Simulation summary

C trapped at a vacancy in Ru in P63/mmc (C next to 5 Ru) was studied in r²SCAN, where its minimum C-Ru distance equals 1.98 Å and its C–vacancy distance (vacancy on the nearest ideal Ru site) equals 1.57 Å.